Computed values

* Ga2NP in Pmc2_1: DFT (PBE) bulk modulus 108 GPa
* La2Ni2In in P4/mbm: DFT-LDA density of states within about 0.2 eV of the Fermi level 0.694 states/eV per atom